DFT results

When a Cl atom (bonded to Mo; Cl-Mo 2.54 Å) of intact adsorbed MoO2Cl2 on AlN(10-10) with one NH2 adsorbed at each top-layer Al site and one H at each top-layer N site (coverage 1.08 per nm²) is calculated with r2SCAN ΔSCF on r2SCAN+rVV10 geometries (remark: not checked against measurements), the EB(Cl 2p3/2) − EB(Cl 2p3/2, Cl bonded to Mo in MoO2Cl2 gas) is -4.50 eV, the initial-state term of ΔEB(Cl 2p3/2) relative to Cl attached to Mo in MoO2Cl2 gas is -3.31 eV and the final-state relaxation contribution to the Cl 2p3/2 chemical shift from chlorine bonded to molybdenum in the free MoO2Cl2 molecule is -1.19 eV.